4H-ZnS (P63mc), -0.5% biaxial strain in the (11-20) plane; GGA-PBEsol; median optical transition energy: 6.179 eV; strain-induced change in total energy: 0.507 meV atom⁻¹; mean in-plane stress σ∥ (positive = tensile): -0.692 GPa
cubic As4SiS8 (F-43m), under 4.5 GPa; HSE06+BSE; median optical transition energy: 4.109 eV